Computed values

| Formula | System | Functional | Remark | Energy of the segregated solute minus that of the solute on a substitutional site in bulk Si [eV] |
|---|---|---|---|---|
| B_Si at the Σ5 (310)[001] STGB in diamond-cubic Si | substituting for Si 1.7 Å from the boundary plane, charge state -1, 1 solute per 0.94 nm² | DFT-r2SCAN | not checked against measurements; no finite-size charge correction | 0.20 |